Simulation summary

SnSbTe (R3̄m, No. 166), start: HSE06
functional: G0W0 from HSE06 with spin-orbit coupling
classification margin from one-shot GW: 0.38 eV
signed inversion gap at the G0W0 level (negative when bands are inverted): -0.68 eV
lasting inversion energy from one-shot GW: -0.38 eV

Be₄Ge₅As₆Po (F4̄3m, No. 216), start: HSE06
functional: G0W0 from HSE06 with spin-orbit coupling
classification margin from one-shot GW: 0.77 eV
signed inversion gap at the G0W0 level (negative when bands are inverted): 0.77 eV
lasting inversion energy from one-shot GW: 0.77 eV

HfRuB2 (Pnma), start: HSE06
functional: G0W0 from HSE06 with spin-orbit coupling
classification margin from one-shot GW: 0.26 eV
signed inversion gap at the G0W0 level (negative when bands are inverted): 0.26 eV

YIrTe (F4̄3m, No. 216), start: HSE06
functional: G0W0 from HSE06 with spin-orbit coupling
classification margin from one-shot GW: 0.37 eV
signed inversion gap at the G0W0 level (negative when bands are inverted): -0.37 eV
lasting inversion energy from one-shot GW: 0.00 eV

TlBiTe₂ (thallium bismuth telluride) (R3̄m, No. 166), start: HSE06
functional: G0W0 from HSE06 with spin-orbit coupling
classification margin from one-shot GW: 0.04 eV
signed inversion gap at the G0W0 level (negative when bands are inverted): 0.04 eV
lasting inversion energy from one-shot GW: 0.04 eV

Zn₂SnAs₂Te (P3m1, No. 156), start: HSE06
functional: G0W0 from HSE06 with spin-orbit coupling
classification margin from one-shot GW: 0.05 eV
signed inversion gap at the G0W0 level (negative when bands are inverted): -0.05 eV
lasting inversion energy from one-shot GW: -0.05 eV

wurtzite mercuric selenide (P6₃mc, No. 186), start: HSE06
functional: G0W0 from HSE06 with spin-orbit coupling
classification margin from one-shot GW: 0.04 eV
signed inversion gap at the G0W0 level (negative when bands are inverted): -0.27 eV

Ag₂HgGeTe₄ (I4̄, No. 82), start: HSE06
functional: G0W0 from HSE06 with spin-orbit coupling
classification margin from one-shot GW: 0.42 eV
signed inversion gap at the G0W0 level (negative when bands are inverted): 0.42 eV

SnGe (Pmma, No. 51), start: HSE06
functional: G0W0 from HSE06 with spin-orbit coupling
classification margin from one-shot GW: 0.28 eV
signed inversion gap at the G0W0 level (negative when bands are inverted): -0.80 eV
lasting inversion energy from one-shot GW: -0.28 eV

CaSb₄Te₄ (P3̄m1, No. 164), start: HSE06
functional: G0W0 from HSE06 with spin-orbit coupling
classification margin from one-shot GW: 0.32 eV
signed inversion gap at the G0W0 level (negative when bands are inverted): -0.34 eV

GaBi (gallium bismuthide) (Pnnm, No. 58), start: HSE06
functional: G0W0 from HSE06 with spin-orbit coupling
classification margin from one-shot GW: 0.41 eV
signed inversion gap at the G0W0 level (negative when bands are inverted): -0.41 eV
lasting inversion energy from one-shot GW: -0.41 eV

SrIrGa (P4/nmm, No. 129), start: HSE06
functional: G0W0 from HSE06 with spin-orbit coupling
classification margin from one-shot GW: 0.36 eV
signed inversion gap at the G0W0 level (negative when bands are inverted): 0.36 eV
lasting inversion energy from one-shot GW: 0.36 eV